We ran Meep, on r2SCAN on Cu3Au7 [P4/mmm] and found that its polarization contrast ratio of the wire grid at a wavelength of 193 nm is 17.6 dB and its WGP transmittance T at λ = 193 nm is 26 %.
When delafossite CuGaO2 [R-3m] is calculated with Meep, on r2SCAN with the gap of HSE06, the polarization contrast ratio of the wire grid at a wavelength of 193 nm is 17.3 dB and the WGP transmittance T at λ = 193 nm is 26 %.
We ran Meep, on r2SCAN on Ho2Ir2Al [Immm] and found that its polarization contrast ratio of the wire grid at a wavelength of 193 nm is 20.8 dB and its WGP transmittance T at λ = 193 nm is 28 %.
When Tb5Ru2O12 [C2/m] is calculated with Meep, on r2SCAN with the gap of HSE06, the polarization contrast ratio of the wire grid at a wavelength of 193 nm is 17.6 dB and the WGP transmittance T at λ = 193 nm is 37 %.
When Mg2VO3 [Immm] is calculated with Meep, on r2SCAN+U with the gap of HSE06, the polarization contrast ratio of the wire grid at a wavelength of 193 nm is 1.4 dB and the WGP transmittance T at λ = 193 nm is 88 %.
We ran Meep, on r2SCAN on Au3Si [I4/mmm] and found that its polarization contrast ratio of the wire grid at a wavelength of 193 nm is 17.0 dB and its WGP transmittance T at λ = 193 nm is 27 %.